Calculated properties

Formula  Space group  Theory  Resistivity times mean free path along worst axis [×10⁻¹⁶ Ω m²]
HfTi3N2  Amm2  DFT-r2SCAN  25.3